Simulation summary

r²SCAN gives a Re substitutional on Si in orthorhombic Si2CN4 (Aea2) (remark: this charge state isn't settled) a nearest-neighbour Re–N distance, charge state -1 of 1.93 Å and a Re displacement from the ideal lattice site, charge state -1 of 0.44 Å.